Calculated properties

compound	case	theory	remark	energy relative to rutile [meV per formula unit]
Ce-substituted α-PbO2-type TiO2 (3 Ce_Ti per 8 f.u.)	a single unstressed quasi-random cell	GGA-PBEsol	the same calculation in r2SCAN+rVV10 missed its lab check; the α-PbO2-type cell is partly reconstructed; these methods wrongly put other TiO2 phases below rutile; the α-PbO2-type cell's phonons weren't tested	-51.3
brookite TiO2 with 4 Al for Ti and 4 Sb for Ti in 8 formula units	most favorable arrangement found, no external stress	LDA	the same calculation in r2SCAN+rVV10 missed its lab check; these methods wrongly put other TiO2 phases below rutile; the brookite cell's phonons weren't tested	136.2